Compound, Symmetry, System, Method, Remark, Result
TiRhAg2, I4/mmm, at 4.5 GPa, DFT-PBEsol, -, lowest ω_opt(Γ) (< 0 if imaginary) 99.68 cm-1
AgZrTa, Cmme, -, DFT-r2SCAN, -, longitudinal acoustic velocity (polycrystalline average) 3.763 km s⁻¹; polycrystalline shear wave velocity 1.540 km s⁻¹; elastic Debye temperature θD 193.5 K
Au3Rh2, I4/mmm, -, DFT-PBEsol, without LO-TO splitting, highest Γ-point phonon frequency 206 cm-1
AlRuTa2N2, P4/nmm, -, DFT-PBEsol, -, calculated electronic band gap 0.0 eV
AlMoB4, Immm, -, PET-OMat-S (machine-learned potential), -, lowest ω_opt(Γ) (< 0 if imaginary) 168.2 cm-1
TiSi3C4, R3m, -, DFT-PBEsol, -, lowest ω_opt(Γ) (< 0 if imaginary) 107.2 cm-1
YScTe, P4/nmm, -, DFT (LDA), -, E_form -1.0 eV per atom
CuAuLaCa, F-43m, -, DFT-PBEsol, -, elastic tensor component C44 26.39 GPa; Drude plasma energy ħω_p averaged over directions 4.483 eV; directionally averaged resistivity–mean free path product 12.52 10⁻¹⁶ Ω m²; νH 0.328; longitudinal acoustic velocity (polycrystalline average) 3.484 km s⁻¹; polycrystalline shear wave velocity 1.761 km s⁻¹
CdSnSeTe, P63mc, with the lattice vectors of SnZnSeTe, LDA+SOC, doubtful: the gap is so narrow that the bands may be crossed or inverted, calculated electronic band gap 0.1 eV
BiMgK, P4/nmm, at 4 GPa, PET-MAD-S 1.6 (machine-learned potential), without LO-TO splitting, highest Γ-point phonon frequency 294 cm-1
D022 VNi3, I4/mmm, +2.25% shear strain between [100] and [001], DFT-PBEsol, -, density of states within about 0.2 eV of the Fermi energy 0.661 states/eV per atom; ⟨vF⟩ 2.732 10⁵ m/s; ΔE vs. the undeformed cell 2.649 meV/atom; τ 3.498 GPa
Cu2ZnGeTe4, I-4, -, DFT-r2SCAN, without LO-TO splitting, highest Γ-point phonon frequency 214 cm-1